Computed values

We ran r2SCAN on CaAg4O3 (calcium silver oxide) (P6_3/mmc) and found that its volume per atom is 14.3 Å3/atom.